Computed values

GGA-PBEsol predicts that PbAl2ZrO6 (R32) (remark: without LO-TO splitting) has a highest zone-center phonon of 754 cm-1. HSE predicts that Cs2RbTaS2Se2 (Ccc2) has a formation energy of -1.33 eV/atom. GGA-PBEsol predicts that NiAuIn4 (P4/mmm) has a calculated band gap of 0.00 eV. GGA-PBEsol predicts that Fe5Co6In (Immm) (-0.8% biaxial strain in the (001) plane) has a calculated band gap of 0.00 eV.